{"formula": "Ga2O3 in the amorphous phase", "case": "Ga atom (bonded to 4 O; 3.56 Å from the defect) at interstitial H (charge -1; as a hydroxyl; nearest metals Ga at 2.4 Å, Ga at 2.6 Å, Ga at 2.6 Å, Ga at 2.7 Å and Ga at 2.8 Å)", "xc": "r2SCAN meta-GGA", "remark": "such values missed their lab check; a learned potential made the glass; metals trap two of the electrons; includes a lasting rearrangement of the glass", "⁷¹Ga quadrupole coupling constant (C_Q) [MHz]": 5.0, "electric field gradient asymmetry parameter": 0.78}